First-principles data

r²SCAN predicts that monoclinic Y3IrC4 (C2/m) has an electrons per atom (filled shells, Y 4d) of 1.9, a band centre from the Fermi level (filled shells, Y 4d) of -3.38 eV, an electrons per atom (filled shells, Ir 5d) of 7.8, a band centre from the Fermi level (filled shells, Ir 5d) of -3.75 eV, an electrons per atom (filled shells, C 2p) of 3.2 and a band centre from the Fermi level (filled shells, C 2p) of -5.32 eV.
r²SCAN gives orthorhombic Sc4Mo3 (Cmme) a volume of 20 Å³ per atom.
r²SCAN gives monoclinic La2ZnSn2 (C2/m) a reflectance (450 nm) of 48 %, a reflectance (550 nm) of 51 %, a reflectance (633 nm) of 50 % and a reflectance (650 nm) of 51 %.
r²SCAN gives CuTi2Se4 (Fd-3m) a site moments (Cu) of -0.04 μB, a site moments (Ti) of 0.46 μB and a site moments (Se) of -0.03 μB.
r2SCAN+U+rVV10 gives triclinic KNa2MnCl6 (P1) an energy above hull of 69 meV/atom and a density of 2.31 g/cm³.
r²SCAN predicts that orthorhombic TiMo2 (Fmmm) has an absorption of a small sphere in water (400 to 700 nm) of 11 μm²/μm³ and an absorption of a small sphere in water (700 to 1350 nm) of 3.9 μm²/μm³.
r2SCAN+rVV10 gives trigonal BaMg5Sb4 (P-3m1) a field gradient Vzz (Ba) of -3.11 ×10²¹ V/m², a field gradient's asymmetry (Ba) of 0.00, a quadrupole coupling size (Ba) of 17.8 MHz and a highest NQR line (Ba) of 8.88 MHz.
r²SCAN predicts that tetragonal Ag2Au5Zn (I4/mmm) has an interband ε2 (0.5 eV) of 84, an interband ε2 (0.75 eV) of 47, an interband ε2 (1 eV) of 20, an interband ε2 (1.25 eV) of 13, an interband ε2 (1.5 eV) of 8.0 and an interband ε2 (2 eV) of 3.3.
r2SCAN+rVV10 gives RbGdBeSe3 (Cmcm) an energy above hull of 44 meV/atom, a cohesive energy of 4.46 eV/atom and a density of 4.92 g/cm³.
r2SCAN+rVV10 gives monoclinic TlCuRuCl6 (P21) an effective density of valence states at 300 K of 2.7e+20 per cm³, a distance to the next valence band of its spin of 0.00 eV and a distance to the valence top of the other spin of 0.35 eV.
r²SCAN predicts that orthorhombic Rb2TlMgF5 (Immm) has a volume of 18 Å³ per atom.
r2SCAN+rVV10 shifted to the HSE06 gap predicts that monoclinic C9H8N2O (P21) has a refractive index at long wavelengths of 1.91, an electronic permittivity of 3.64, a refractive index at 589 nm of 2.01, a birefringence at long wavelengths of 0.550, a birefringence at 589 nm of 0.662 and a Abbe number of 11.